{"compound": "triclinic CaGe2O5(10-1)/trigonal silica(10-10) junction", "method": "r2SCAN+rVV10", "shortest distance across [Å]": 1.56}
{"compound": "hexagonal yttrium disilicide (10-10)/tetragonal copper indium telluride (103) junction, lattice match 3", "method": "r2SCAN+rVV10", "shortest distance across [Å]": 2.28, "interface dipole [eV]": -0.232}
{"compound": "tetragonal copper dialuminide (101)/tetragonal K2HgO2(001) junction, lattice match 2", "method": "r2SCAN+rVV10", "shortest distance across [Å]": 1.75, "interface dipole [eV]": 2.23}
{"compound": "monoclinic CuAl(001)/cubic nickel oxide (100) junction", "method": "r2SCAN+rVV10", "shortest distance across [Å]": 1.87, "interface dipole [eV]": 0.819}
{"compound": "tetragonal SrGa4(112)/tetragonal barium titanate (100) junction", "method": "r2SCAN+rVV10", "shortest distance across [Å]": 1.97, "interface dipole [eV]": -0.452}
{"compound": "titanium disilicide (021) [Cmcm]/rhombohedral KDyS2(10-14) junction, lattice match 2", "method": "r2SCAN+rVV10", "shortest distance across [Å]": 2.29, "interface dipole [eV]": 1.70}
{"compound": "tetragonal iridium oxide (100)/monoclinic AlGa3N4(010) [wurtzite (11-20)] junction", "method": "r2SCAN+rVV10", "shortest distance across [Å]": 1.49, "interface dipole [eV]": 1.40}
{"compound": "cubic LaMg3(111)/orthorhombic iron carbide (010) junction", "method": "r2SCAN+rVV10", "shortest distance across [Å]": 2.18}